Simulation summary

LiAg3Be4P4 [No. 107] / PET-OMat-S (machine-learned potential) / highest zone-center phonon frequency of the computed cell: 564.8 cm⁻¹
Si3GeN4O2 [No. 1] / PBE / highest zone-center phonon frequency of the computed cell: 1021 cm⁻¹ / alloy formation enthalpy from the Imm2 parent compounds Ge2N2O and Si2N2O: 7.838 meV per atom